Simulation summary

[r²SCAN] fluorine on oxygen's site in a stack of monoclinic HfO₂(010) sandwiched between TiN(001) electrodes, distance to the outermost electrode plane 4.4 Å, interface 1, in HfO₂ (monoclinic), coordination 3 Hf, sheet density 9.4×10¹³ cm⁻² (remark: one site in one model; includes another atom's leaving its site; includes a wider rearrangement of the stack; not checked against measurements): defect formation energy for electrons exchanged with the electrode Fermi level, with respect to F₂ and O₂ molecules = -1.91 eV